DFT results

Q: What does GGA-PBEsol give for a (101) slab of Zr5NiZn4 (P4/mmm) (9.6 Å film)?
A: The theoretical electronic band gap is 0.00 eV.

Task: estimate the r²SCAN result for a (10-10) slab of Cs3F2Cl (P-3m1) (7.6 Å film).
Answer: theoretical electronic band gap 4.92 eV